Computed values

Q: What does DFT-r2SCAN give for an O atom (bonded to 1 In, 1 Ga and 1 Zn; 3.26 Å from the defect) at an O vacancy (charge +2; the missing O was bonded to 1 In, 1 Ga and 1 Zn; nearest metals Ga at 2.1 Å, In at 2.4 Å, Zn at 2.4 Å, Zn at 2.8 Å and In at 3.2 Å) in a-InGaZnO4 at a low density of 5.24 g/cm³ (remark: not checked against measurements; a learned potential made the glass; without the cell's charged background, about 0.2 eV higher per unit of positive charge; with the core hole its sign may differ)?
A: The initial-state O 1s binding-energy shift (relative to its element's mean in the defect-free film) is -0.45 eV and the initial-state O 1s binding-energy shift (relative to the same atom without the defect) is -0.04 eV.

Q: What does r2SCAN-D4//PBE0-D3(BJ) give for the gas-phase reaction CoCp(CO)2 + HF → CoF(CO)2 + CpH (remark: not checked against measurements; a ground state's spin is unsure)?
A: The reaction enthalpy at 298 K is 143.1 kJ/mol.

Q: What does ωB97M-V//ωB97X-D3(BJ) give for electron-impact cracking of BF2(OH) gas to BF(OH)⁺ + F + 2e⁻ (remark: not checked against measurements)?
A: The thermochemical threshold energy at 0 K is 14.77 eV.

Q: What does DFT-PBEsol give for O migration by the interstitial mechanism in Ta [Im-3m] (path: the lowest for long-range travel)?
A: The migration barrier is 1.03 eV.

Q: What does DFT-PBEsol give for Cl randomly substituted for N in cubic TaN [Fm-3m, cubic] (defect-to-lattice-site ratio 2.9:100, corresponding to 6% of the nitrogen positions) (remark: the perfect host distorts too; part may come from the host's own distortion)?
A: The root-mean-square displacement of the atoms from their lattice sites is 0.22 Å and the largest principal strain against the perfect crystal at equal volume (in any cell, uncertain by up to 2 points) is 1.1 %.

Task: estimate the PBE0-D3(BJ)//ωB97X-D3(BJ) result for the gas-phase dissociative electron attachment e⁻ + RuCp(SiH3)(CO)2 → RuCp(CO)2⁻ + SiH3 (remark: not checked against measurements).
Answer: thermochemical threshold energy at 0 K 1.28 eV

Q: What does rev-vdW-DF2 give for dissociation of adsorbed MoOCl3 into MoCl3* and O* on Si-terminated t-MoSi2(112) (tetragonal) (remark: this method missed its lab check; the saddle has no imaginary mode on a rigid slab; it probably has a faster way to split)?
A: The activation barrier from the adsorbed reactant is 0.50 eV and the energy of the transition state relative to the gas-phase reactant is -2.64 eV.

Q: What does r2SCAN with semicore states give for an O atom (bonded to 1 In and 3 Zn at 1.95 to 2.27 Å) in amorphous 2:1:3 indium-gallium-zinc oxide (undefected host, quenched structure no. 1) (remark: such values missed their lab check; a learned potential made the glass)?
A: The quadrupole coupling C_Q of ¹⁷O is 5.02 MHz.

Task: estimate the r2SCAN+rVV10//rev-vdW-DF2 result for Ti(NH)F(ads) → Ti(NH)(ads) + F(ads) on TiN(100) with mixed N/Ti termination (remark: the same calculation in rev-vdW-DF2 missed its lab check).
Answer: activation barrier from the adsorbed reactant 2.20 eV

Task: estimate the HSE06 on r2SCAN geometries result for an H atom (neighbours Ga at 1.55 Å (which has 3 O), In at 2.35 Å (5 O); nearest O at 2.57 and 2.70 Å) at an O vacancy holding one H (charge -1; as H on metal; the missing O was bonded to 2 In and 1 Ga; nearest metals Ga at 1.8 Å, In at 2.2 Å, In at 2.4 Å, Ga at 3.4 Å and Zn at 3.5 Å) in amorphous In-Ga-Zn oxide (In:Ga:Zn = 3:1:2) (remark: such values missed their lab check, which had only other elements; a learned potential made the glass; it may ionize in a larger cell; metals trap two of the electrons, and in HSE06 such forms are almost never as stable as charge +1).
Answer: quadrupole coupling C_Q of ²H 0.088 MHz and field-gradient asymmetry η 0.06

Q: What does binary-encounter-Bethe (BEB) theory on Hartree-Fock orbitals with an ωB97M-V threshold give for gaseous SnCl(NH2)2 (name: diamidochlorotin) (remark: not checked against measurements)?
A: The total electron-impact ionization cross section at 70 eV is 11.9 Å², the total electron-impact ionization cross section at 100 eV is 11.4 Å², the total electron-impact ionization cross section at 200 eV is 8.91 Å², the total electron-impact ionization cross section at 500 eV is 5.14 Å² and the total electron-impact ionization cross section at 1000 eV is 3.09 Å².

Task: estimate the PBEsol on rescaled r2SCAN geometries (VASP) result for C_As at the (110) APB in cubic GaAs [F-43m, cubic] (after a lateral shift from the ideal structure, charge state -1) (remark: not checked against measurements; the reference site may not be converged).
Answer: segregation energy (on the site nearest the fault plane, negative if bound) 0.075 eV and segregation energy (on the lowest site near the fault, negative if bound) -0.074 eV